compound  space group  case  experimental value  method  remark  result
cubic Y<sub>2</sub>O<sub>3</sub>  -  nearest-neighbor F<sub>O</sub>–v<sub>Y</sub> pair, charge -2, on the Y site with 6 O at 2.28 Å, atom: F with 3 Y at 2.26 to 2.40 Å and 2 O at 2.79 to 2.81 Å, part of the defect  -  r2SCAN ΔSCF  such values missed their lab check, which had only other elements  F 1s BE shift referenced to the fluorine-on-oxygen defect with charge +1 -1.39 eV; initial-state F 1s binding-energy shift with respect to the F_O defect with charge +1 -1.47 eV; core-hole screening contribution to the F 1s binding-energy shift with respect to substitutional F_O with charge +1 0.08 eV
Cl-terminated Si(100)-(2×1) (one Cl per dimer atom)  -  etch step (*Si)2(*SiCl)Si• + XeF2(g) → (*Si)2(*SiCl)SiF + XeF(g) (the dangling bond taking F from XeF2), A<sub>cell</sub> = 1.18 nm²  -  r2SCAN+rVV10  this method missed its lab check on barriers; no saddle was found; semilocal DFT tends to lower or remove radicals' barriers  reaction barrier relative to the initial structure of the pathway 0.00 eV; largest forward energy span between any two states of the reaction profile, including desorption 0.18 eV
B4C  Cm  interstitial Ti  -  r2SCAN with HSE06 band edges  a lower state may be missing; a charge may not be stable  highest stable charge q 4 e
sinoite (Si<sub>2</sub>N<sub>2</sub>O)  -  point defect N<sub>O</sub>, charge +1, spin 1, about Cs symmetry, nucleus: Si with 1 O at 1.62 Å and 3 N at 1.71 to 1.74 Å, 3.57 Å from the atom with the most spin, mean of 2 alike  -  HSE06 hybrid DFT  HSE06, which gave the structure, may spread the hole too far; the isotropic part lacks core polarization  ²⁹Si A-tensor principal component of least magnitude 1.28 MHz; intermediate-magnitude principal value of the ²⁹Si hyperfine tensor 1.97 MHz; ²⁹Si A-tensor eigenvalue of greatest magnitude 2.11 MHz
wurtzite GaN  P63mc  Ga on N's site, net spin 3 μB at charge +1 and 2 μB at charge 0  -  DD-r2SCAN  such barriers missed their lab check, and real ones can be far lower  activation barrier for capture of an electron at charge +1, Marcus model 0.25 eV; E<sub>b</sub>,p (classical, CC diagram, q = 0 before capture) 1.82 eV; Marcus barrier for valence-band hole capture by the 0 charge state 1.34 eV
Si3N4 on Si(001)  -  Si atom (bonded to 4 N at 1.72 to 1.75 Å; 3.4 Å into the amorphous Si3N4 from the interface) in a stack  -  HSE06 ΔSCF  atoms' shifts narrowly missed their lab check; one small model of the interface; the frozen core made Si's shifts 12% too large in test molecules; includes this model's interface dipole  Si 2p chemical shift from the average binding energy in the bulk-like region of the elemental Si 2.54 eV
missing oxygen atom in amorphous In-Ga-Zn oxide with In, Ga and Zn in the atomic ratio 2:1:3  -  sample-averaged, E<sub>F</sub> = CBM, ½O<sub>2</sub> reference  -  HSE06 (relaxed in HSE06)  a learned potential made the glass; not checked against measurements  formation energy of the most stable site plus percolation barrier for migration, charge +2 3.05 eV
reaction SiH4* → SiH3* + H* on Ni/Si-terminated NiSi(111) precovered with 1.3 (Cp) per nm²  -  slab cell with a surface area of 1.54 nm²  -  r2SCAN+rVV10//rev-vdW-DF2  the same calculation in rev-vdW-DF2 missed its lab check on clean surfaces' barriers; an adsorbed state may be short-lived; the barrier may be too low, as DFT didn't follow the whole path; the top lies below the separated reactants or products  forward barrier E<sub>a</sub>,fwd, referenced to the adsorbed reactant -0.06 eV
PH<sub>3</sub> on the Si-terminated (110) surface of Mo<sub>3</sub>Si  -  -  -  rev-vdW-DF2  -  shortest P–Mo bond length between adsorbate and surface 2.47 Å; length of the longest P-H bond within the adsorbed species 1.43 Å
GaMe3 adsorbed on fluorinated β-Ga2O3(010), with 2.9 terminal F and 8.7 bridging F per nm²  -  coverage 0.73 per nm², reacted: split into GaC2H6 (on F) and CH3 (on Ga), 1 Ga-C bond opened  -  ωB97M-V//r2SCAN+rVV10  not checked against measurements; the surface is metastable, as it has a lower form; other products may be lower  reactive adsorption energy from the gas (negative if exothermic) -2.75 eV
Ta  Im-3m  under a constant hydrostatic tension of 2 GPa  Ta (cubic, Im-3m) at ambient pressure: a = 3.3 Å  GGA-PBEsol  -  a-axis lattice constant 3.291 Å
atomic O adsorbed on α-quartz SiO2(0001) with 9.7 geminal silanols per nm²  -  coverage 0.70 per nm², reacted: O2H (with OH from the surface, on Si)  -  ωB97M-V//r2SCAN+rVV10  the same calculation in r2SCAN+rVV10 missed its lab check; other products may be lower  reactive adsorption energy from the gas (negative if exothermic) -1.45 eV
diamond (C)  -  point defect Rh<sub>C</sub>, ground-state structure at each charge state q  -  HSE06 hybrid DFT  -  relaxation volume (charge state +1, electron reservoir at the VBM) 11.4 Å3; V<sub>rel</sub> (q = +1, E<sub>F</sub> = CBM) 12.3 Å3; gradient of formation energy against tensile biaxial strain, (001) plane, charge +1, p-type limit (E<sub>F</sub> at VBM) -589 meV/%; dE^f/dε under [110] uniaxial tension, charge state +1, E<sub>F</sub> = E<sub>V</sub> -292 meV/%
CH<sub>2</sub>OH(ads) → CHOH(ads) + H(ads) on the Rh(211) surface  -  -  -  harmonic transition-state theory on rev-vdW-DF2  this method missed its lab check on barriers  log10 k<sub>f</sub>(200 °C) in s⁻¹ 11.7; log10 k<sub>f</sub>(300 °C) in s⁻¹ 12.0; log10 k<sub>f</sub>(400 °C) in s⁻¹ 12.2; common logarithm of the rate constant of the back reaction in s⁻¹ per site, at 300 °C and unit coverages 7.3
decomposition of adsorbed Si(CH<sub>3</sub>)<sub>2</sub>(OH) to adsorbed Si(CH<sub>3</sub>)(OH) and adsorbed CH<sub>3</sub> on the W(110) surface  -  -  -  harmonic transition-state theory on rev-vdW-DF2  this method missed its lab check on barriers  log10 k<sub>f</sub>(200 °C) in s⁻¹ 7.2; log10 k<sub>f</sub>(300 °C) in s⁻¹ 8.2; log10 k<sub>f</sub>(400 °C) in s⁻¹ 8.9; common logarithm of the rate constant of the back reaction in s⁻¹ per site, at 300 °C and unit coverages 4.1
reaction Ru(acac)2(CO)* → Ru(acac)(CO)* + acac* on Al-terminated RuAl(100)  -  acac: acetylacetonate  -  harmonic transition-state theory on optB88-vdW//rev-vdW-DF2  the same calculation in rev-vdW-DF2 missed its lab check on barriers; no saddle was found on the path  log10 k<sub>f</sub>(200 °C) in s⁻¹ 8.4; log10 k<sub>f</sub>(300 °C) in s⁻¹ 9.2; log10 k<sub>f</sub>(400 °C) in s⁻¹ 9.7; common logarithm of the rate constant of the back reaction in s⁻¹ per site, at 300 °C and unit coverages 7.7